Calculations on the Ta_Cu + H_i defect complex in Cu (copper) (Fm-3m, cubic) (108-site supercell, 1.91 Å apart, sharing 3 host neighbours, H beside 3 Cu) with r²SCAN yield a shortest H-Cu distance of 1.64 Å.